Calculated properties

Ge substituting for Cu at the Σ5 (310)[001] symmetric tilt grain boundary in fcc Cu, one Ge atom per 0.20 nm² of boundary, pulled along its normal at 0 K with the lateral lattice held, 40-site bicrystal 3.6 Å across at its narrowest with boundaries 12 Å apart, strain counted from the clean bicrystal's length | r²SCAN | distance between the Cu-Cu neighbours that the load stretches most (at the highest stress): 3.91 Å | radius of the largest void, to the nearest nucleus (at the highest stress): 2.2 Å | largest lateral slip between neighbouring atoms (at the highest stress): 0.4 Å